Simulation summary

Task: estimate the PBE result for Ni3Fe (R-3m) (-3.6% uniaxial strain along [0001]).
Answer: density of states within about 0.2 eV of the Fermi energy 1.200 states/eV per atom, Fermi velocity averaged over the Fermi surface 2.660 10⁵ m/s, spin polarisation of the electronic states near the Fermi level -67.02 % and maximum spin magnetic moment on a single atom 2.439 μ_B
Experiment gives unstrained Ni3Fe (Cu3Au type, Pm-3m) an ordered moment of 2.99 μB (for Fe, ordered state).

Q: What does PBEsol give for PbCaZrRuO6 (F-43m)?
A: The density of states within about 0.2 eV of the Fermi energy is 0.280 states/eV per atom, the spin polarisation of the electronic states near the Fermi level is -75.26 % and the maximum spin magnetic moment on a single atom is 1.395 μ_B.

Task: estimate the LDA result for ZrN (P63/mmc) (+0.75% shear strain between [11-20] and [0001]).
Answer: density of states within about 0.2 eV of the Fermi energy 0.272 states/eV per atom, strain energy Es 0.265 meV per atom and shear stress τ 0.999 GPa

Task: estimate the PBE result for WMoN (P2/m) (+1.5% shear, axes [010] and [100]).
Answer: density of states within about 0.2 eV of the Fermi energy 0.571 states/eV per atom, strain energy Es 0.834 meV per atom and shear stress τ 1.495 GPa

Q: What does RPBE give for ZrTiN2 (R-3m)?
A: The density of states within about 0.2 eV of the Fermi energy is 0.408 states/eV per atom and the Fermi velocity averaged over the Fermi surface is 6.579 10⁵ m/s.

Q: What does r²SCAN give for RhPt (R-3m) (-0.8% biaxial strain in the (0001) plane)?
A: The density of states within about 0.2 eV of the Fermi energy is 1.632 states/eV per atom, the Fermi velocity averaged over the Fermi surface is 4.385 10⁵ m/s, the strain energy Es is 2.806 meV per atom and the average in-plane normal stress (+ tensile, − compressive) is -3.703 GPa.

Task: estimate the r²SCAN result for full-Heusler Co2FeGa.
Answer: density of states within about 0.2 eV of the Fermi energy 0.402 states/eV per atom, Fermi velocity averaged over the Fermi surface 4.876 10⁵ m/s, spin polarisation of the electronic states near the Fermi level -8.79 %, modulus of rigidity (Hill average) 106.8 GPa, isotropic Young's modulus in the Voigt–Reuss–Hill (VRH) scheme 272.2 GPa and c11 283.3 GPa

Task: estimate the LDA result for BiAlSe3 (R-3c) (remark: doubtful).
Answer: density of states within about 0.2 eV of the Fermi energy 0.133 states/eV per atom

Q: What does PBE give for Mo2FeB2 (P4/mbm) (ε = +2% along [100], all other strain components zero)?
A: The density of states within about 0.2 eV of the Fermi energy is 0.543 states/eV per atom, the spin polarisation of the electronic states near the Fermi level is -24.88 % and the maximum spin magnetic moment on a single atom is 1.735 μ_B.

Task: estimate the PBEsol result for LaRu3Si2 (P6/mmm).
Answer: density of states within about 0.2 eV of the Fermi energy 0.920 states/eV per atom

Task: estimate the PBE result for ZrNb2N3 (Immm).
Answer: density of states within about 0.2 eV of the Fermi energy 0.389 states/eV per atom

Q: What does r²SCAN give for Pd (at p = 7.5 GPa)?
A: The density of states within about 0.2 eV of the Fermi energy is 1.949 states/eV per atom and the Fermi velocity averaged over the Fermi surface is 3.096 10⁵ m/s.

Q: What does PBE+D3(BJ) give for TaReSe4 (P-6m2) (at 0.5 GPa)?
A: The density of states within about 0.2 eV of the Fermi energy is 0.779 states/eV per atom.

Q: What does PBEsol give for AgCu2Sn (Amm2) (+1.5% (100) biaxial strain)?
A: The density of states within about 0.2 eV of the Fermi energy is 0.259 states/eV per atom and the strain energy Es is 2.298 meV per atom.

Q: What does LDA give for Pt6Ge2Si (P-62m) (under uniaxial strain of +1% in the [1-100] direction)?
A: The density of states within about 0.2 eV of the Fermi energy is 0.207 states/eV per atom, the strain energy Es is 0.450 meV per atom and the uniaxial stress (tension positive) is 0.974 GPa.

Task: estimate the PBEsol result for Ti2TaNbRu4 (P4/mmm) (+0.8% biaxial strain in the (001) plane).
Answer: density of states within about 0.2 eV of the Fermi energy 0.750 states/eV per atom and average in-plane normal stress (+ tensile, − compressive) 2.421 GPa